Sr2SnO4 in P42/ncm, P substituting for Sn, 1 in 4
functional: r2SCAN+D3(BJ)
remark: doubtful
net spin magnetization integrated over the cell: 0.374 μB
maximum local spin moment: 0.076 μB

BaCoO2 in P3_121, neutral cobalt vacancy (V(Co)), 36-atom cell
functional: r2SCAN+rVV10
net spin magnetization integrated over the cell: 26 μB
maximum local spin moment: 2.571 μB

InNa3O8P2 in C2/m, nitrogen incorporated on the oxygen sublattice (N(O)) (site 3 of 3), 1 in 24
functional: r2SCAN meta-GGA
net spin magnetization integrated over the cell: 1 μB
maximum local spin moment: 0.557 μB

GeMg3P4Rb2 in C222, sulfur incorporated on the phosphorus sublattice (S(P)), 1 in 16
functional: DFT (PBEsol)
remark: doubtful: the cell isn't fully relaxed
net spin magnetization integrated over the cell: 0.976 μB
maximum local spin moment: 0.154 μB

stishovite (SiO2) in P42/mnm, P substituting for Si, 1 in 8
functional: TASK
net spin magnetization integrated over the cell: 1 μB
maximum local spin moment: 0.425 μB

Br6NaRbTe in P312, neutral interstitial rubidium (Rb(i)), 27-atom cell
functional: LAK
net spin magnetization integrated over the cell: 1 μB
maximum local spin moment: 0.148 μB

HfS2Cl2, Te substituting for Cl in a sheet, 1 in 12
functional: DFT-LDA
net spin magnetization integrated over the cell: 1 μB
maximum local spin moment: 0.658 μB

cotunnite hafnium oxide in Pnma, gadolinium incorporated on the hafnium sublattice (Gd(Hf)), 6.25% Gd
functional: PBE0
remark: doubtful
net spin magnetization integrated over the cell: 6.25 μB
maximum local spin moment: 6.834 μB